Calculated properties

[LAK + Boltzmann transport with a constant mean free path] hexagonal InTaSe2 (space group #187), r2SCAN-relaxed structure (remark: not checked against measurements; the lattice has imaginary phonons at 295 K in one or more functionals): orbital magnetoresistance with the field perpendicular to the current (three-axis average, field × mean free path = 100 T nm) = 1.1 %, orbital magnetoresistance with the field perpendicular to the current (three-axis average, field × mean free path = 1000 T nm) = 34 %, longitudinal orbital MR ratio [ρ(B) − ρ(0)]/ρ(0) at Bℓ = 100 T nm, three-axis mean = 0.33 %, longitudinal orbital MR ratio [ρ(B) − ρ(0)]/ρ(0) at Bℓ = 1000 T nm, three-axis mean = 5.9 %
[HSE06 + Boltzmann transport with a constant mean free path] cubic LuH2, r2SCAN-relaxed structure (remark: not checked against measurements): orbital magnetoresistance with the field perpendicular to the current (three-axis average, field × mean free path = 100 T nm) = 0.056 %, orbital magnetoresistance with the field perpendicular to the current (three-axis average, field × mean free path = 1000 T nm) = 4.8 %, longitudinal orbital MR ratio [ρ(B) − ρ(0)]/ρ(0) at Bℓ = 100 T nm, three-axis mean = 0.056 %, longitudinal orbital MR ratio [ρ(B) − ρ(0)]/ρ(0) at Bℓ = 1000 T nm, three-axis mean = 4.7 %
[LAK + Boltzmann transport with a constant mean free path] kotulskite (PdTe) (space group #194), r2SCAN-relaxed structure (remark: not checked against measurements): orbital magnetoresistance with the field perpendicular to the current (three-axis average, field × mean free path = 100 T nm) = 2.6 %, orbital magnetoresistance with the field perpendicular to the current (three-axis average, field × mean free path = 1000 T nm) = 51 %, longitudinal orbital MR ratio [ρ(B) − ρ(0)]/ρ(0) at Bℓ = 100 T nm, three-axis mean = 1.5 %, longitudinal orbital MR ratio [ρ(B) − ρ(0)]/ρ(0) at Bℓ = 1000 T nm, three-axis mean = 25 %
[LAK + Boltzmann transport with a constant mean free path] tetragonal Nb4NiSi (space group #124), r2SCAN-relaxed structure (remark: not checked against measurements): orbital magnetoresistance with the field perpendicular to the current (three-axis average, field × mean free path = 100 T nm) = 3.8 %, orbital magnetoresistance with the field perpendicular to the current (three-axis average, field × mean free path = 1000 T nm) = 75 %, longitudinal orbital MR ratio [ρ(B) − ρ(0)]/ρ(0) at Bℓ = 100 T nm, three-axis mean = 1.7 %, longitudinal orbital MR ratio [ρ(B) − ρ(0)]/ρ(0) at Bℓ = 1000 T nm, three-axis mean = 23 %
[PBEsol + Boltzmann transport with a constant mean free path] hexagonal SrAlGe (space group #187), r2SCAN-relaxed structure (remark: not checked against measurements; the lattice has imaginary phonons at 295 K in one or more functionals): orbital magnetoresistance with the field perpendicular to the current (three-axis average, field × mean free path = 100 T nm) = 0.48 %, orbital magnetoresistance with the field perpendicular to the current (three-axis average, field × mean free path = 1000 T nm) = 22 %, longitudinal orbital MR ratio [ρ(B) − ρ(0)]/ρ(0) at Bℓ = 100 T nm, three-axis mean = 0.31 %, longitudinal orbital MR ratio [ρ(B) − ρ(0)]/ρ(0) at Bℓ = 1000 T nm, three-axis mean = 15 %
[r²SCAN with spin–orbit coupling + Boltzmann transport with a constant mean free path] LaAu2 (space group P6/mmm), r2SCAN structure (remark: not checked against measurements; the lattice has imaginary phonons at 295 K in one or more functionals): orbital magnetoresistance with the field perpendicular to the current (three-axis average, field × mean free path = 100 T nm) = 0.98 %, orbital magnetoresistance with the field perpendicular to the current (three-axis average, field × mean free path = 1000 T nm) = 34 %, longitudinal orbital MR ratio [ρ(B) − ρ(0)]/ρ(0) at Bℓ = 100 T nm, three-axis mean = 0.33 %, longitudinal orbital MR ratio [ρ(B) − ρ(0)]/ρ(0) at Bℓ = 1000 T nm, three-axis mean = 8.0 %
[HSE06 + Boltzmann transport with a constant mean free path] tetragonal LaNiAsO (space group #129), r2SCAN-relaxed structure (remark: not checked against measurements): orbital magnetoresistance with the field perpendicular to the current (three-axis average, field × mean free path = 100 T nm) = 0.34 %, orbital magnetoresistance with the field perpendicular to the current (three-axis average, field × mean free path = 1000 T nm) = 27 %, longitudinal orbital MR ratio [ρ(B) − ρ(0)]/ρ(0) at Bℓ = 100 T nm, three-axis mean = 0.18 %, longitudinal orbital MR ratio [ρ(B) − ρ(0)]/ρ(0) at Bℓ = 1000 T nm, three-axis mean = 11 %
[PBEsol + Boltzmann transport with a constant mean free path] hexagonal YNi2Al3 (space group #191), r2SCAN-relaxed structure (remark: not checked against measurements): orbital magnetoresistance with the field perpendicular to the current (three-axis average, field × mean free path = 100 T nm) = 6.5 %, orbital magnetoresistance with the field perpendicular to the current (three-axis average, field × mean free path = 1000 T nm) = 96 %, longitudinal orbital MR ratio [ρ(B) − ρ(0)]/ρ(0) at Bℓ = 100 T nm, three-axis mean = 2.9 %, longitudinal orbital MR ratio [ρ(B) − ρ(0)]/ρ(0) at Bℓ = 1000 T nm, three-axis mean = 32 %
[PBEsol + Boltzmann transport with a constant mean free path] tetragonal RhPb2 (space group #140), r2SCAN-relaxed structure (remark: not checked against measurements): orbital magnetoresistance with the field perpendicular to the current (three-axis average, field × mean free path = 100 T nm) = 3.1 %, orbital magnetoresistance with the field perpendicular to the current (three-axis average, field × mean free path = 1000 T nm) = 70 %, longitudinal orbital MR ratio [ρ(B) − ρ(0)]/ρ(0) at Bℓ = 100 T nm, three-axis mean = 1.6 %, longitudinal orbital MR ratio [ρ(B) − ρ(0)]/ρ(0) at Bℓ = 1000 T nm, three-axis mean = 27 %
[r²SCAN + Boltzmann transport with a constant mean free path] orthorhombic LuNiGa (space group #62), at the r2SCAN equilibrium geometry, lattice constants ordered b < a < c (remark: not checked against measurements): orbital magnetoresistance with the field perpendicular to the current (three-axis average, field × mean free path = 100 T nm) = 2.2 %, orbital magnetoresistance with the field perpendicular to the current (three-axis average, field × mean free path = 1000 T nm) = 46 %, longitudinal orbital MR ratio [ρ(B) − ρ(0)]/ρ(0) at Bℓ = 100 T nm, three-axis mean = 1.2 %, longitudinal orbital MR ratio [ρ(B) − ρ(0)]/ρ(0) at Bℓ = 1000 T nm, three-axis mean = 23 %
[LAK + Boltzmann transport with a constant mean free path] tetragonal NiGa5 (space group #140), r2SCAN-relaxed structure (remark: not checked against measurements): orbital magnetoresistance with the field perpendicular to the current (three-axis average, field × mean free path = 100 T nm) = 4.2 %, orbital magnetoresistance with the field perpendicular to the current (three-axis average, field × mean free path = 1000 T nm) = 110 %, longitudinal orbital MR ratio [ρ(B) − ρ(0)]/ρ(0) at Bℓ = 100 T nm, three-axis mean = 2.3 %, longitudinal orbital MR ratio [ρ(B) − ρ(0)]/ρ(0) at Bℓ = 1000 T nm, three-axis mean = 34 %
[PBEsol + Boltzmann transport with a constant mean free path] cubic CaSn3 (space group #221), r2SCAN-relaxed structure (remark: not checked against measurements; the lattice has imaginary phonons at 295 K in one or more functionals): orbital magnetoresistance with the field perpendicular to the current (three-axis average, field × mean free path = 100 T nm) = 7.6 %, orbital magnetoresistance with the field perpendicular to the current (three-axis average, field × mean free path = 1000 T nm) = 140 %, longitudinal orbital MR ratio [ρ(B) − ρ(0)]/ρ(0) at Bℓ = 100 T nm, three-axis mean = 2.3 %, longitudinal orbital MR ratio [ρ(B) − ρ(0)]/ρ(0) at Bℓ = 1000 T nm, three-axis mean = 24 %
[PBEsol + Boltzmann transport with a constant mean free path] rhombohedral La3Pt2 (space group #148), r2SCAN-relaxed structure (remark: not checked against measurements): orbital magnetoresistance with the field perpendicular to the current (three-axis average, field × mean free path = 100 T nm) = 7.0 %, orbital magnetoresistance with the field perpendicular to the current (three-axis average, field × mean free path = 1000 T nm) = 140 %, longitudinal orbital MR ratio [ρ(B) − ρ(0)]/ρ(0) at Bℓ = 100 T nm, three-axis mean = 4.2 %, longitudinal orbital MR ratio [ρ(B) − ρ(0)]/ρ(0) at Bℓ = 1000 T nm, three-axis mean = 64 %
[r²SCAN + Boltzmann transport with a constant mean free path] orthorhombic VCoB3 (space group #63), r2SCAN-optimized geometry with lattice parameters c < a < b (remark: not checked against measurements): orbital magnetoresistance with the field perpendicular to the current (three-axis average, field × mean free path = 100 T nm) = 0.96 %, orbital magnetoresistance with the field perpendicular to the current (three-axis average, field × mean free path = 1000 T nm) = 31 %, longitudinal orbital MR ratio [ρ(B) − ρ(0)]/ρ(0) at Bℓ = 100 T nm, three-axis mean = 0.43 %, longitudinal orbital MR ratio [ρ(B) − ρ(0)]/ρ(0) at Bℓ = 1000 T nm, three-axis mean = 11 %
[LAK + Boltzmann transport with a constant mean free path] Cr3Si-type Mo3Al, r2SCAN-relaxed structure (remark: not checked against measurements): orbital magnetoresistance with the field perpendicular to the current (three-axis average, field × mean free path = 100 T nm) = 1.7 %, orbital magnetoresistance with the field perpendicular to the current (three-axis average, field × mean free path = 1000 T nm) = 34 %, longitudinal orbital MR ratio [ρ(B) − ρ(0)]/ρ(0) at Bℓ = 100 T nm, three-axis mean = 0.47 %, longitudinal orbital MR ratio [ρ(B) − ρ(0)]/ρ(0) at Bℓ = 1000 T nm, three-axis mean = 3.7 %
[r²SCAN with spin–orbit coupling + Boltzmann transport with a constant mean free path] orthorhombic Sc3RuC4 (space group #71), crystal structure from r²SCAN, cell edges a, b, c in order of increasing length (remark: not checked against measurements; the lattice has imaginary phonons at 295 K in one or more functionals): orbital magnetoresistance with the field perpendicular to the current (three-axis average, field × mean free path = 100 T nm) = 1.1 %, orbital magnetoresistance with the field perpendicular to the current (three-axis average, field × mean free path = 1000 T nm) = 37 %, longitudinal orbital MR ratio [ρ(B) − ρ(0)]/ρ(0) at Bℓ = 100 T nm, three-axis mean = 0.36 %, longitudinal orbital MR ratio [ρ(B) − ρ(0)]/ρ(0) at Bℓ = 1000 T nm, three-axis mean = 7.0 %
[LAK + Boltzmann transport with a constant mean free path] orthorhombic Pt3Ge2 (space group #63), after r2SCAN structural relaxation, unit cell with a < c < b (remark: not checked against measurements): orbital magnetoresistance with the field perpendicular to the current (three-axis average, field × mean free path = 100 T nm) = 1.7 %, orbital magnetoresistance with the field perpendicular to the current (three-axis average, field × mean free path = 1000 T nm) = 41 %, longitudinal orbital MR ratio [ρ(B) − ρ(0)]/ρ(0) at Bℓ = 100 T nm, three-axis mean = 1.1 %, longitudinal orbital MR ratio [ρ(B) − ρ(0)]/ρ(0) at Bℓ = 1000 T nm, three-axis mean = 24 %
[r²SCAN with spin–orbit coupling + Boltzmann transport with a constant mean free path] Fe2P-type Pt2Ge, r2SCAN-relaxed structure (remark: not checked against measurements): orbital magnetoresistance with the field perpendicular to the current (three-axis average, field × mean free path = 100 T nm) = 1.5 %, orbital magnetoresistance with the field perpendicular to the current (three-axis average, field × mean free path = 1000 T nm) = 49 %, longitudinal orbital MR ratio [ρ(B) − ρ(0)]/ρ(0) at Bℓ = 100 T nm, three-axis mean = 0.45 %, longitudinal orbital MR ratio [ρ(B) − ρ(0)]/ρ(0) at Bℓ = 1000 T nm, three-axis mean = 12 %
[r²SCAN + Boltzmann transport with a constant mean free path] PtTl2 (space group I4/mcm), r2SCAN structure (remark: not checked against measurements): orbital magnetoresistance with the field perpendicular to the current (three-axis average, field × mean free path = 100 T nm) = 2.9 %, orbital magnetoresistance with the field perpendicular to the current (three-axis average, field × mean free path = 1000 T nm) = 76 %, longitudinal orbital MR ratio [ρ(B) − ρ(0)]/ρ(0) at Bℓ = 100 T nm, three-axis mean = 1.6 %, longitudinal orbital MR ratio [ρ(B) − ρ(0)]/ρ(0) at Bℓ = 1000 T nm, three-axis mean = 23 %
[r²SCAN with spin–orbit coupling + Boltzmann transport with a constant mean free path] cubic Ni2CuSb (space group #225), r2SCAN-relaxed structure (remark: not checked against measurements; the lattice has imaginary phonons at 295 K in one or more functionals): orbital magnetoresistance with the field perpendicular to the current (three-axis average, field × mean free path = 100 T nm) = 0.39 %, orbital magnetoresistance with the field perpendicular to the current (three-axis average, field × mean free path = 1000 T nm) = 13 %, longitudinal orbital MR ratio [ρ(B) − ρ(0)]/ρ(0) at Bℓ = 100 T nm, three-axis mean = 0.18 %, longitudinal orbital MR ratio [ρ(B) − ρ(0)]/ρ(0) at Bℓ = 1000 T nm, three-axis mean = 6.9 %
[LAK + Boltzmann transport with a constant mean free path] orthorhombic La2Ni2In (space group #55), r2SCAN-optimized geometry with lattice parameters c < a < b (remark: not checked against measurements): orbital magnetoresistance with the field perpendicular to the current (three-axis average, field × mean free path = 100 T nm) = 4.3 %, orbital magnetoresistance with the field perpendicular to the current (three-axis average, field × mean free path = 1000 T nm) = 80 %, longitudinal orbital MR ratio [ρ(B) − ρ(0)]/ρ(0) at Bℓ = 100 T nm, three-axis mean = 1.6 %, longitudinal orbital MR ratio [ρ(B) − ρ(0)]/ρ(0) at Bℓ = 1000 T nm, three-axis mean = 25 %
[r²SCAN with spin–orbit coupling + Boltzmann transport with a constant mean free path] LuSn2 (space group Cmcm), r2SCAN structure, axes c < a < b (remark: not checked against measurements): orbital magnetoresistance with the field perpendicular to the current (three-axis average, field × mean free path = 100 T nm) = 1.9 %, orbital magnetoresistance with the field perpendicular to the current (three-axis average, field × mean free path = 1000 T nm) = 47 %, longitudinal orbital MR ratio [ρ(B) − ρ(0)]/ρ(0) at Bℓ = 100 T nm, three-axis mean = 0.97 %, longitudinal orbital MR ratio [ρ(B) − ρ(0)]/ρ(0) at Bℓ = 1000 T nm, three-axis mean = 22 %
[PBEsol + Boltzmann transport with a constant mean free path] Y2MgCu2 (space group P4/mbm), r2SCAN structure (remark: not checked against measurements): orbital magnetoresistance with the field perpendicular to the current (three-axis average, field × mean free path = 100 T nm) = 2.7 %, orbital magnetoresistance with the field perpendicular to the current (three-axis average, field × mean free path = 1000 T nm) = 51 %, longitudinal orbital MR ratio [ρ(B) − ρ(0)]/ρ(0) at Bℓ = 100 T nm, three-axis mean = 1.3 %, longitudinal orbital MR ratio [ρ(B) − ρ(0)]/ρ(0) at Bℓ = 1000 T nm, three-axis mean = 17 %
[r²SCAN + Boltzmann transport with a constant mean free path] tetragonal La5Cu4P4O4Cl2 (space group #139), r2SCAN-relaxed structure (remark: not checked against measurements): orbital magnetoresistance with the field perpendicular to the current (three-axis average, field × mean free path = 100 T nm) = 1.2 %, orbital magnetoresistance with the field perpendicular to the current (three-axis average, field × mean free path = 1000 T nm) = 79 %, longitudinal orbital MR ratio [ρ(B) − ρ(0)]/ρ(0) at Bℓ = 100 T nm, three-axis mean = 0.038 %, longitudinal orbital MR ratio [ρ(B) − ρ(0)]/ρ(0) at Bℓ = 1000 T nm, three-axis mean = 0.18 %